CuIn3 in Pnma; r2SCAN; states at the Fermi level: 0.36 per eV per atom
Au2InBi2 in P6_3/mmc; r2SCAN+rVV10; states at the Fermi level: 0.37 per eV per atom
EuAg4In8 in I4/mmm; r2SCAN; states at the Fermi level: 0.35 per eV per atom
VCu3Au4 in Pmma; r2SCAN; states at the Fermi level: 0.33 per eV per atom